DFT results

clean Al(111), surface Al atom (bonded to 9 Al, and to Ta of the adsorbate; level with the adsorbate-free surface's top heavy atom) beside intact adsorbed TaCl5, adsorbed at an areal density of 0.91/nm² / r2SCAN ΔSCF on r2SCAN+rVV10 geometries (remark: its lab check passed, but had no case like this) / Al 2p3/2 BE (vs. E$_F$, one-point calibration to experiment) 72.43 eV / aluminum 2p3/2 core-electron binding energy shift (ΔCEBE) from the same level in the substrate -0.22 eV / initial-state contribution to the Al 2p3/2 core-level shift relative to the substrate peak -0.26 eV / final-state relaxation term in BE(Al 2p3/2) − BE(substrate Al 2p3/2) 0.04 eV
F/AlN(0001) at θ = 0.75 F per surface Al, surface Al atom (bonded to 3 N and F; 1.8 Å below the adsorbate-free surface's top heavy atom; one of 2 alike) beside intact adsorbed NH3, adsorbed at an areal density of 1.00/nm² / HSE06 ΔSCF on r2SCAN+rVV10 geometries (remark: its lab check passed, but had no case like this; the slab has an unscreened polarization field; the slab's own field lowers the top's lines by roughly 0.55 eV against the substrate's; its calibration, in a metal, may not carry over; a bond of the surface opens) / Al 2p3/2 BE (vs. E$_{vac}$ of the adsorbate-free surface, one-point calibration to experiment) 80.99 eV